{"compound": "MnSnSb", "space_group": "Fmmm, No. 69", "system": "(111) face, outermost layer Sb, subsurface Mn", "method": "r2SCAN", "work function [eV]": 4.5}
{"compound": "NbWMo2B4", "space_group": "Amm2, No. 38", "system": "(102) face, outermost layer Mo, subsurface 2 B and W", "method": "r2SCAN", "work function [eV]": 4.6}
{"compound": "MgZr2Ti", "space_group": "P4/mmm, No. 123", "system": "(101) face, outermost layer Ti, subsurface Zr", "method": "r2SCAN", "work function [eV]": 3.6}
{"compound": "Pd5SnSi", "space_group": "P4/mmm, No. 123", "system": "(101) face, outermost layer Pd, subsurface Pd and Pd", "method": "r2SCAN", "work function [eV]": 4.4}